DFT results

hybrid DFT (HSE06) gives H_i in a-In-Ga-O (In:Ga = 1:1) (remark: a learned potential made the glass; not checked against measurements; only 9 of 32 sites gave a value; in r2SCAN it would probably ionise first at some sites; a larger cell would probably lower r2SCAN's barrier at some sites) a standard deviation over sites of the lowest single-hop barrier, charge -1, from H on metal to a hydroxyl of 0.43 eV. HISS predicts that two H trapped at one O vacancy in amorphous In–Ga–O with an In:Ga cation ratio of 2:1 (remark: a learned potential made the glass; not checked against measurements; in r2SCAN it would probably ionise first at most sites) has a std. dev. of the lowest single-hop energy barrier over sites, H migration among metal sites, charge state 0 of 0.62 eV. DFT (r2SCAN) predicts that missing oxygen atom in amorphous In-Zn oxide with an In-to-Zn atomic ratio of 1:2 (remark: a learned potential made the glass; not checked against measurements) has a SD over sites of the lowest one-hop vacancy diffusion barrier, charge state +2 of 0.23 eV. DD-PBE0 gives a V_O+2H complex in a-InGaZnO (In:Ga:Zn = 1:1:4) (remark: a learned potential made the glass; not checked against measurements; a larger cell would probably lower r2SCAN's barrier at some sites) a σ over sites of the lowest single-step E_a (2 M–H → H2, q = 0) of 0.30 eV. DD-PBE0 gives H interstitial in amorphous In-Ga-Zn-O (In:Ga:Zn = 4:1:1) (remark: a learned potential made the glass; not checked against measurements; in r2SCAN it would probably ionise first at some sites) a std. dev. of the lowest single-hop energy barrier over sites, H migration among metal sites, charge state -1 of 0.37 eV. HSE06 (relaxed in HSE06) predicts that interstitial H in amorphous In-Ga oxide (In:Ga = 1:5) (remark: a learned potential made the glass; not checked against measurements) has a σ of the lowest one-hop proton barrier to another O over sites, charge +1 of 0.36 eV. hybrid DFT (HSE06) predicts that H_O in low-density a-InGaZnO4 (4.75 g/cm³) (remark: a learned potential made the glass; not checked against measurements) has a standard deviation over sites of the lowest single-hop barrier, charge +1, from H on metal to a hydroxyl of 0.39 eV and a std. dev. of the lowest single-hop energy barrier over sites, H migration among metal sites, charge state +1 of 0.62 eV. DFT (r2SCAN) predicts that a V_O+2H complex in a-InGaZnO (In:Ga:Zn = 1:4:1) (remark: a learned potential made the glass; not checked against measurements) has a std. dev. of the lowest single-hop energy barrier over sites, H migration among metal sites, charge state 0 of 0.37 eV, a standard deviation over sites of the lowest single-jump migration barrier (two metal–H to one metal–H plus OH, charge 0) of 0.42 eV and a σ over sites of the lowest single-step E_a (2 M–H → H2, q = 0) of 0.15 eV.